{"compound": "1L-WS2 supported on V (100)", "method": "r2SCAN+rVV10", "remark": "the sheet didn't stay whole", "work of adhesion W_adh for rigid separation [J/m2]": 2.782, "interlayer distance [Å]": 1.949, "contact work function [eV]": 3.935, "vacuum level (VL) shift due to the added sheet [eV]": 0.676}
{"compound": "1L-GeS supported on TiN (100)", "method": "r2SCAN+rVV10", "work of adhesion W_adh for rigid separation [J/m2]": 0.702, "interlayer distance [Å]": 2.867, "contact work function [eV]": 2.805, "vacuum level (VL) shift due to the added sheet [eV]": 0.780}
{"compound": "1L-GaS supported on NiTe2", "method": "r2SCAN+rVV10", "work of adhesion W_adh for rigid separation [J/m2]": 0.235, "interlayer distance [Å]": 3.561, "contact work function [eV]": 4.653, "vacuum level (VL) shift due to the added sheet [eV]": -0.128}
{"compound": "1L-PdSe2 supported on IrO2 (110)", "method": "r2SCAN+rVV10", "work of adhesion W_adh for rigid separation [J/m2]": 0.957, "interlayer distance [Å]": 1.742, "contact work function [eV]": 6.044, "vacuum level (VL) shift due to the added sheet [eV]": -0.959}